Computed values

K2MgBr4 (Cmmm) by r²SCAN+rVV10 → net magnetic moment μ 0.0 μB per atom